Simulation summary

Q: What does BLYP give for WInO₄ (space group P2₁/c, no. 14)?
A: The near-Fermi-level density of states (DOS, window half-width ≈ 0.4 eV) is 0.398 states/eV per atom.

Q: What does mTASK give for Y₂VO₅ (space group C2/c, no. 15)?
A: The largest atomic spin magnetic moment is 1.031 μ_B.

Task: estimate the HSEsol result for the (010) surface of Sr2Ag2Ge (space group C2/c) (8.9 Å film).
Answer: calculated band gap 0.00 eV

Task: estimate the HSE06+D3(BJ) result for an atomically thin sheet of BaRh₂F₁₂ (space group P1̄, no. 2) (1-layer).
Answer: conduction band minimum below the vacuum level 8.33 eV

In experiments on Mg0.5Zn0.5O (alloy), the band gap is 4.5 eV (film).
Q: What does PBE0@PBE give for MgZnO2 (space group Pm)?
A: The calculated maximum bandgap in the neighbourhood of the Fermi energy is 4.530 eV and the calculated gap between the highest occupied and lowest unoccupied levels is 4.530 eV.

Task: estimate the DFT-r2SCAN result for TaNbC₂ (space group P4/nmm, no. 129).
Answer: near-Fermi-level density of states (DOS, window half-width ≈ 0.2 eV) 0.320 states/eV per atom

Task: estimate the DFT-PBEsol result for the point defect Va_{K}⁰ in Cs₂K₂HgAs₂ (space group R3̄m, no. 166) (28-atom host supercell) (remark: doubtful).
Answer: net spin magnetic moment per cell 0.249 μ_B and largest atomic spin magnetic moment 0.021 μ_B

Q: What does DFT-HSE06 give for Rb2TlCl5 (space group I4mm)?
A: The lattice parameter a is 7.788 angstrom, the c is 9.429 angstrom, the ρ_calc is 3.209 g/cm3, the nearest-neighbor distance averaged over all atoms is 2.759 angstrom and the mean bond length at the Rb site for 10-fold coordination is 3.693 angstrom.

Q: What does DFT-r2SCAN give for Zr₃Sb₄ (space group I4/mmm, no. 139)?
A: The lattice parameter a is 3.857 angstrom and the c is 22.44 angstrom.

Q: What does DFT-PBEsol give for the (110) surface plane of VNi₈ (space group I4/mmm, no. 139) (10.4 Å thick layer)?
A: The calculated band gap is 0.00 eV.

Task: estimate the PBEsol+SOC result for the (110) surface plane of Y₂CoAl (space group P4/mmm, no. 123) (4.8 Å thick layer).
Answer: magnetic moment 0.10 μ_B/atom

Task: estimate the DFT-r2SCAN result for Ca₃Mg₂Ga₄ (space group C2/m, no. 12).
Answer: E_f -0.42 eV per atom

Task: estimate the DFT-PBEsol result for the (001) surface of gamma-LiFeO2 (space group I41/amd) (4.1 Å film).
Answer: magnetic moment 1.04 μ_B/atom

Task: estimate the PET-MAD-S 1.6 (machine-learned potential) result for Ga₂Al₁₀As₃P₅Sb₄ (space group Cm, no. 8).
Answer: volume per atom 23.9 Å³/atom

Q: What does mBEEF give for the (112̄0) surface plane of SrYZn₂Ga₂ (space group P3̄m1, no. 164) (8.9 Å thick layer)?
A: The near-Fermi-level density of states (DOS, window half-width ≈ 0.2 eV) is 0.600 states/eV per atom.

Q: What does DFT-r2SCAN give for Mg₃Ga (space group Pm3̄m, no. 221)?
A: The volume per atom is 20.1 Å³/atom.

Task: estimate the r²SCAN+D3(BJ)+SOC result for Se substituting for P (site 1 of 3) in Ga6NP3As2 (space group P1) (1 in 6).
Answer: calculated gap between the highest occupied and lowest unoccupied levels 0.000 eV

Task: estimate the WC result for the point defect Si_{Ga} (site 3 of 3) in InGa₅P₆ (space group Pmm2, no. 25) (substituted fraction x = 1/10) (remark: doubtful: it includes the strain energy of another functional's geometry).
Answer: ΔE_sub 1.14 eV

Task: estimate the PBEsol0 result for the point defect Ga_{In} (next to 1 As and 3 Sb) in In₃AlAs₂Sb₂ (space group R3m, no. 160) (substituted fraction x = 1/12).
Answer: calculated maximum bandgap in the neighbourhood of the Fermi energy 0.623 eV and calculated gap between the highest occupied and lowest unoccupied levels 0.623 eV

Task: estimate the DFT-r2SCAN result for the point defect C_{N}⁰ (site 2 of 3) in Hf₂Mo₄CN₅ (space group C2, no. 5) (36-atom host supercell, chemical potentials taken from the elemental phases).
Answer: formation energy E_f 1.33 eV

Task: estimate the DFT-r2SCAN result for a neutral Cu vacancy in Cu2SiTe4 (space group I-42m) (35-atom cell).
Answer: average outward movement of the atoms coordinating the defect site -0.153 angstrom and max. displacement of host atoms 0.164 angstrom

Q: What does DFT-r2SCAN give for the (100) surface of Zr2Ge (space group I4/mmm) (7.8 Å film)?
A: The electron work function is 3.54 eV.

Task: estimate the DFT-HSE06 result for the point defect B_{Si} in BeSiSb₂ (space group I4̄2d, no. 122) (substituted fraction x = 1/8).
Answer: calculated maximum bandgap in the neighbourhood of the Fermi energy 0.838 eV and calculated gap between the highest occupied and lowest unoccupied levels 0.000 eV

Task: estimate the DFT-HSE06 result for the point defect Cᵢ⁰ in Zr₄NbCN₄ (space group Cm, no. 8) (30-atom host supercell) (remark: doubtful: the cells may differ in a second way, such as a distortion that only some of them made, so their differences needn't come from the stated change).
Answer: near-Fermi-level density of states (DOS, window half-width ≈ 0.4 eV) 0.236 states/eV per atom